Simulation summary

PBEsol gives rhombohedral ScIn2AlN4 (R-3m) a hole mass (harmonic mean over directions) of 0.570 m_e, a shear modulus (Hill average) of 116.8 GPa, a Young's modulus (Hill average) of 294.2 GPa, an elastic constant C11 of 380.4 GPa and an elastic constant C12 of 132.5 GPa.
r²SCAN gives rhombohedral Ba3In4O9 (R-3) a lowest optical phonon at the zone centre (negative if imaginary) of -75.69 cm⁻¹, a mean electronic relative permittivity of 4.301, a long-wavelength refractive index (mean over directions) of 2.074 and a birefringence (extraordinary less ordinary index) of 0.045.
BEEF-vdW predicts that K2NiF4-type Ca2SiO4 (I4/mmm) (+1% biaxial strain in the (100) plane) (remark: without LO-TO splitting) has a highest zone-center phonon frequency of 700 cm⁻¹.
r²SCAN gives trigonal BaZrAs2O8 (P-3) a mean electron effective mass of 1.44 electron masses.
PBEsol gives hexagonal TiS (P63/mmc) (-2.4% axial strain in the [1-100] direction) (remark: without LO-TO splitting) a highest zone-center phonon frequency of 365 cm⁻¹.
mBEEF predicts that AlPOTeSe2 (P1) has a hole mass (harmonic mean over directions) of 1.438 m_e and an energy of mixing from AlPOSe3 and AlPOTe3 in the P1 structure of 8.104 meV/atom.
r²SCAN predicts that orthorhombic Ca2Y2AgAuTe6 (Amm2) has a longest distance from Te to its first shell of neighbours of 3.303 Å.
r²SCAN predicts that ZnAl4As4S (R3m) has a lowest optical phonon at the zone centre (negative if imaginary) of 53.41 cm⁻¹.
r²SCAN+D4 gives rhombohedral ordered Cd0.2Hg0.8Te (R3m) a volume of 35.0 Å³ per atom.
PBE0 gives hexagonal In2GaAlO6 (P-6m2) a calculated band gap of 4.20 eV.
PBEsol predicts that triclinic MgHgGe2As3P (P1) (remark: without LO-TO splitting) has a highest zone-center phonon frequency of 360 cm⁻¹.
PBEsol gives BaSrNi2Ru2Ge4 (C222) a bulk modulus of 75 GPa.
PBEsol gives rhombohedral In3SnPb2Sb3 (R3) a longitudinal speed of sound in a polycrystal of 2.891 km/s, a transverse speed of sound in a polycrystal of 1.520 km/s and an elastic Debye temperature of 164.2 K.
PBEsol gives orthorhombic Au3Ag2 (Immm) a density of 15.93 g/cm³, a mean distance to the nearest neighbour of 2.854 Å, a lattice constant a of 2.854 Å, a lattice constant b of 4.105 Å, a lattice constant c of 14.36 Å and a mean distance from the Ag site to its 14 nearest neighbours of 3.043 Å.
PBEsol predicts that tetragonal Mn3FeNi2 (P4/mmm) (-1.5% isotropic strain within the (110) plane) has a volume of 11.2 Å³ per atom.
HSE06 predicts that SnGeSi (Imm2) (remark: doubtful: it relaxed to a cell whose proportions differ from the given one's by over 8%) has a density of states within about 0.2 eV of the Fermi level of 0.432 states/eV per atom and a mean Fermi velocity of 12.30 10⁵ m/s.